First-principles data

Crystal & Symmetry & Method & Remark & Heat of formation [eV per atom] \\
\hline
monoclinic ScHfTi$_{2}$N$_{4}$ & No. 10 & WC & doubtful: it includes the strain energy of another functional's geometry & -2.25 \\
tetragonal K$_{2}$PBr$_{5}$ & No. 107 & r²SCAN+D3(BJ) & - & -1.32 \\
monoclinic Ag$_{2}$AcScSe$_{4}$ & No. 10 & r²SCAN+SOC & - & -1.29 \\
tetragonal Ir$_{2}$NiGa & No. 123 & RPA@r²SCAN & doubtful: it includes the strain energy of another functional's geometry & -0.22 \\
Ti4ZnInC2 & P-6m2 & optB88-vdW & - & -0.69 \\
RbAgF2 & R-3m & vdW-DF2 & - & -2.18 \\
TaNiB4 & Cmmm & TM & doubtful: it includes the strain energy of another functional's geometry & -0.35 \\
cubic LiTiRhGe & No. 216 & r²SCAN & - & -0.79 \\
hexagonal KZnP & No. 194 & PET-OMat-S (machine-learned potential) & - & -0.47 \\
rhombohedral Na$_{3}$Ag$_{3}$Sb$_{2}$ & No. 166 & GGA-PBEsol & - & -0.24 \\
cubic MgScIrNi & No. 216 & GGA-PBEsol & - & -0.54 \\
trigonal Al$_{4}$PAsSb$_{2}$ & No. 156 & r²SCAN+D3(BJ)-ATM & - & -0.38 \\
tetragonal PdCuZnAl & No. 99 & GGA-PBEsol & - & -0.46 \\
Cs3NbSeTe3 & R3m & r²SCAN+D3(BJ) & doubtful: it includes the strain energy of another functional's geometry & -1.08 \\
tetragonal LaIr$_{2}$Al$_{2}$B & No. 123 & MACE-MPA-0 (machine-learned potential) & - & -0.70 \\
trigonal Cu$_{2}$Al$_{3}$ & No. 164 & GGA-PBEsol & - & -0.17 \\
monoclinic Sr$_{2}$HgO$_{2}$Br$_{2}$ & No. 12 & MACE-MPA-0 (machine-learned potential) & - & -2.08 \\
YCoP2 & I-4m2 & LDA & - & -1.13 \\
cubic MgRhPdGa & No. 216 & LDA & - & -0.71 \\
HfTiTe4 & Imm2 & PET-OMat-S (machine-learned potential) & - & -0.56 \\
trigonal Pt$_{2}$SSe$_{2}$Te & No. 156 & LDA & doubtful: it relaxed to a cell whose proportions differ from the given one's by over 8% & -0.41 \\
La3SnO & Pm-3m & HSE06 & doubtful: it includes the strain energy of another functional's geometry & -1.63 \\
Hf2ZrTiN4 & P-6m2 & GGA-PBEsol & - & -1.82 \\
orthorhombic Hf$_{2}$AlSi$_{2}$ & No. 71 & r²SCAN+SOC & - & -0.67 \\
Mg6HfO8 & Fm-3m & optB88-vdW & - & -3.14 \\
monoclinic NbAsP & No. 12 & WC & - & -0.66 \\
TiSi2Se6 & P-31m & LAK & - & -0.33 \\
monoclinic AlIn$_{3}$Si$_{2}$S$_{2}$ & No. 5 & LDA & doubtful: it includes the strain energy of another functional's geometry & -0.24 \\
cubic SrAg$_{5}$ & No. 216 & r²SCAN+SOC & - & -0.14 \\
monoclinic AlInSi$_{2}$O$_{7}$ & No. 5 & r²SCAN-L & - & -2.68 \\
tetragonal Hf$_{2}$Mn & No. 139 & r²SCAN+rVV10 & - & 0.04 \\
trigonal Li$_{3}$Ag$_{2}$HgAt$_{6}$ & No. 157 & r²SCAN+SOC & doubtful: it includes the strain energy of another functional's geometry & -0.51 \\